DFT results

Q: What does PET-MAD-S 1.6 (machine-learned potential) give for Sc3Pt3CuGe2 (P-62m, No. 189) (remark: without LO-TO splitting)?
A: The top optical phonon is 266 cm⁻¹.

Task: estimate the GGA-PBEsol result for CaMg6Y2 (P6/mmm, No. 191) (remark: without LO-TO splitting).
Answer: top optical phonon 251 cm⁻¹

Q: What does GGA-PBEsol give for FeCoNi3 (R3m, No. 160) (remark: without LO-TO splitting)?
A: The top optical phonon is 304 cm⁻¹.

Q: What does GGA-PBEsol give for ScAuIn (P-62m, No. 189) (remark: without LO-TO splitting)?
A: The top optical phonon is 211 cm⁻¹.

Q: What does GGA-PBEsol give for ordered RbCl0.8I0.2 (I4/mmm, No. 139) (remark: without LO-TO splitting)?
A: The top optical phonon is 153 cm⁻¹.

Task: estimate the GGA-PBEsol result for SrSbAsO6 (P312) (remark: without LO-TO splitting).
Answer: top optical phonon 680 cm⁻¹

Task: estimate the GGA-PBEsol result for Zr3CoAl3Sn2 (P-62m, No. 189) (remark: without LO-TO splitting).
Answer: top optical phonon 352 cm⁻¹

Task: estimate the MACE-MPA-0 (machine-learned potential) result for Y4SiGeS2 (I-4m2) (remark: without LO-TO splitting).
Answer: top optical phonon 282 cm⁻¹

Q: What does SevenNet-l3i5 (machine-learned potential) give for Ba2VO4 (I4/mmm, No. 139) (remark: without LO-TO splitting)?
A: The top optical phonon is 546 cm⁻¹.

Q: What does GGA-PBEsol give for Ca2Rh6B (Fm-3m, No. 225) (remark: without LO-TO splitting)?
A: The top optical phonon is 539 cm⁻¹.

Task: estimate the MACE-MPA-0 (machine-learned potential) result for SrTeO4 (P2/c, No. 13) (remark: without LO-TO splitting).
Answer: top optical phonon 729 cm⁻¹

Task: estimate the MACE-MPA-0 (machine-learned potential) result for BaRuV2O8 (P-3m1, No. 164) (remark: without LO-TO splitting).
Answer: top optical phonon 909 cm⁻¹

Task: estimate the PET-OMAD-S (machine-learned potential) result for LaIrSn3 (I4mm, No. 107) (remark: without LO-TO splitting).
Answer: top optical phonon 223 cm⁻¹

Task: estimate the PET-MAD-S 1.6 (machine-learned potential) result for YSc2Hf3N6 (C2/m, No. 12) (remark: without LO-TO splitting).
Answer: top optical phonon 589 cm⁻¹

Task: estimate the SevenNet-l3i5 (machine-learned potential) result for Nb2RhAu2 (Immm, No. 71) (remark: without LO-TO splitting).
Answer: top optical phonon 218 cm⁻¹

Task: estimate the GGA-PBEsol result for BaRhPtIn2 (P4/nmm) (remark: without LO-TO splitting).
Answer: top optical phonon 197 cm⁻¹